Task: estimate the ωB97M-V/C-PCM//B3LYP-D4 result for hydrolysis of the Si–O bond in the SiO2 cluster model Si(OSiH3)(OH)2-OSiH3 by H2O in aqueous solution (model with 6 extra explicit waters, reacting associatively in pure water) (remark: this method missed its lab check).
Answer: ΔG_RC relative to isolated reactants (T = 25 °C) 11.9 kJ/mol, ΔG for forming the first intermediate, an adduct, from the separate reactants at 25 °C 78.2 kJ/mol, TS2 free energy referenced to the free reactants (H-transfer step, T = 25 °C) 80.3 kJ/mol, ΔG(IM2) relative to isolated reactants (adduct, T = 25 °C) 73.4 kJ/mol and free energy of the product complex with respect to the isolated reactants at 25 °C 28.5 kJ/mol

Q: What does harmonic transition-state theory on r2SCAN+rVV10//rev-vdW-DF2 give for the reaction HfH(NH2)(Cp)* → HfH(NH2)* + (Cp)* on Hf/N-terminated HfN(100) (remark: the same calculation in rev-vdW-DF2 missed its lab check on barriers; a much lower path may exist; DFT didn't follow the whole path)?
A: The log10(k_f/s⁻¹) at 200 °C is -3.2, the log10(k_f/s⁻¹) at 300 °C is -0.3, the log10(k_f/s⁻¹) at 400 °C is 1.7 and the base-10 logarithm of the per-site reverse rate constant in s⁻¹ at 300 °C and unit coverages is 6.4.